{"compound": "Si/Ti-terminated C54-TiSi₂(131) surface with one top-plane Si atom replaced by Sn", "system": "cell edges a₀ < b₀ < c₀", "method": "rev-vdW-DF2", "remark": "this method missed its lab check on pure metals", "substitution energy (Sn taken from solid α-Sn, Si returned to solid Si) [eV]": -0.12, "segregation energy (from the like site 4.6 Å deep, negative if this site is favored) [eV]": -1.41}
{"compound": "I in place of one Ni atom 3.4 Å below the ferromagnetic Ni(100) surface", "method": "rev-vdW-DF2", "remark": "this method missed its lab check on pure metals", "substitution energy (I taken from gaseous HI minus ½ H2, Ni returned to ferromagnetic solid Ni) [eV]": 2.05, "segregation energy (from the like site 5.2 Å deep, negative if this site is favored) [eV]": 0.01}
{"compound": "Ni/Si-terminated NiSi(010) with one Si atom in the outermost plane replaced by In", "system": "axes chosen so that b < a < c", "method": "RPBE on rescaled rev-vdW-DF2 geometries", "remark": "the same calculation in rev-vdW-DF2 missed its lab check on pure metals", "substitution energy (In taken from gaseous InH3 minus 3/2 H2, Si returned to solid Si) [eV]": -1.96, "segregation energy (from the like site 5.0 Å deep, negative if this site is favored) [eV]": -1.72}
{"compound": "stepped Ru(10-15) with one Ru atom at a depth of 3.9 Å replaced by H", "system": "H against the vacancy wall, formation of the vacancy counted", "method": "rev-vdW-DF2", "remark": "this method missed its lab check on pure metals", "substitution energy (H taken from gaseous ½ H2, Ru returned to solid Ru) [eV]": 2.56}